First-principles data

[HSE] theta-Al2O3 (space group C2/m, no. 12), N incorporated on the O sublattice paired with an Al-site vacancy (NO–VAl), charge 0, spin 1, on the Al site with 4 O at a mean 1.77 Å and the O site with 3 Al at a mean 1.83 Å, about Cs symmetry, nucleus: Al with 6 O at 1.84 to 2.02 Å, 2.64 Å from the atom with the most spin, mean of 2 alike (remark: the isotropic part lacks core polarization): a_iso(²⁷Al) = 22.2 MHz, ²⁷Al anisotropic hyperfine constant b (A∥ = a + 2b) = 2.28 MHz